Computed values

Crystal & System & Functional & Remark & Result \\
\hline
formation of Ir(CO)$_3$* and CH$_3$CH(CH$_2$)CH$_3$* from Ir(CH$_3$CH(CH$_2$)CH$_3$)(CO)$_3$* on IrAl(110) terminated by both Al and Ir atoms & - & rev-vdW-DF2 & a lower path, on which other bonds change too, may exist & d(Ir–C) at the transition state for the bond being cleaved 2.64 Å; ν$_{imag}$ of the transition state (magnitude, slab frozen) 198 cm⁻¹; Q$_{ads}$^TS (Bader, net) -1.03 e; ZPE difference between transition state and initial state -0.08 eV \\
a-HfO$_2$ & one H2O molecule, static, min.-energy site, 1 cell, d(center–nearest atom) = 2.45 Å in pristine glass, min. contact d(H···O) = 1.56 Å & r2SCAN+rVV10 & a learned potential made the glass; for the intact gas, which may also react with the glass & sum of the net Bader charges of the molecule's atoms 0.01 e; largest bond distance within the molecule 1.024 Å; greatest distance moved by any atom of the glass 0.23 Å; energy cost of deforming the glass 0.57 eV \\
otherwise H-covered Si(001)-2×1 with unrebonded SB steps & reaction SiH2CH3* + H* → SiH2* + CH4(g) (elimination from an adsorbed fragment; the group's CH3 leaves with the other site's H) at two neighbouring atoms of a step's edge (Si-SiH2CH3 and Si-H), 4.73 nm² cell & RPBE//r2SCAN+rVV10 & not checked against measurements; the path's product lies well above the lowest & reverse activation energy from the adsorbed products 1.07 eV \\
C$_2$H$_2$ adsorbed on Si-terminated PtSi(011) (axes b < a < c) & - & rev-vdW-DF2 & this method missed its lab check & adsorption energy E$_{ads}$ (negative = bound) -2.28 eV; formation energy referenced to gas-phase CH$_4$ and H$_2$ 2.22 eV \\